Calculated properties

When Y₄Pd₃Sb₈ [No. 111] is calculated with DFT-PBE, the total magnetic moment per atom is 0.0 μB per atom.
We ran r2SCAN+rVV10 on BaLa₂MnSe₅ [No. 140] and found that its total magnetic moment per atom is 0.0 μB per atom.
We ran r2SCANh on TlBO₃ [No. 167] and found that its total magnetic moment per atom is 0.0 μB per atom.
We ran r2SCAN+rVV10 on MnHfO₄ [No. 13] and found that its total magnetic moment per atom is 0.0 μB per atom.
When NaYNiRuO₆ [No. 7] is calculated with r2SCAN+U, the total magnetic moment per atom is 0.0 μB per atom.
We ran DFT (r2SCAN) on perovskite KVF3 [Pm-3m] and found that its total magnetic moment per atom is 0.0 μB per atom.
When GdIrSi₃ [No. 107] is calculated with DFT (r2SCAN), the total magnetic moment per atom is 0.0 μB per atom.
When Ba3Tm2O6 [C2/m] is calculated with hybrid DFT (HSE06) (remark: 4f moments left out), the total magnetic moment per atom is 0.0 μB per atom.
We ran r2SCAN+U on Na₂TiIrO₆ [No. 14] and found that its total magnetic moment per atom is 0.0 μB per atom.
We ran DFT (r2SCAN) on ZrBeSi [No. 194] and found that its total magnetic moment per atom is 0.0 μB per atom.
We ran r2SCAN+rVV10 on NaSbSe₂ [No. 15] and found that its total magnetic moment per atom is 0.0 μB per atom.
We ran DFT (r2SCAN) on NbNiOs₂ [No. 123] and found that its total magnetic moment per atom is 0.0 μB per atom.